Simulation summary

* 4H-CSi, complex of P at the Si position and a H interstitial defect, 4H polytype, charge 0, on the Si site with 4 C at 1.89 to 1.90 Å, atom: P with 1 H at 1.58 Å and 4 C at 1.84 to 1.98 Å, part of the defect: HSE06 ΔSCF on r²SCAN geometries (remark: such values missed their lab check, which had only other elements) P 2p core-level binding energy shift relative to substitutional P on the Si site in charge state +1 -0.82 eV
* zinc blende InP (F-43m), Sb at the In position, charge 0, atom: P with 3 In at 2.57 Å and 1 Sb at 2.65 Å, 2.7 Å from the defect: HSE06 ΔSCF on r²SCAN geometries (remark: such values missed their lab check, which had only other elements; one k-point can split like atoms by about 0.3 eV) P 2p core-level binding energy shift from the defect-free crystal -0.11 eV
* β-N4Si3, complex of P at the Si position and a N-site vacancy, charge 0, on the N site with 3 Si at 1.73 to 1.74 Å, atom: P with 3 N at 1.71 to 1.72 Å, part of the defect: r²SCAN ΔSCF (remark: such values missed their lab check, which had only other elements) P 2p core-level binding energy shift relative to substitutional P on the Si site in charge state +1 -2.91 eV, P 2p initial-state CLS vs. P_Si (q = +1) -2.72 eV, P 2p XPS shift due to final-state effects (referenced to phosphorus substituting for silicon in the +1 charge state) -0.19 eV